Calculated properties

Al(dmap)(CH3) adsorbed on Al-terminated NiAl(100), dmap: 1-dimethylamino-2-propoxide by rev-vdW-DF2 (remark: some starts fell apart, so it may be short-lived) → shortest Al_ads–Al_surf distance 2.54 Å, smallest bond length between O of the adsorbate and Al of the surface 1.91 Å, d(Al–C) in the adsorbate 1.99 Å, maximum C–C bond distance in the adsorbate 1.54 Å, d(Al–O) in the adsorbate 1.90 Å, d(C–O) in the adsorbate 1.45 Å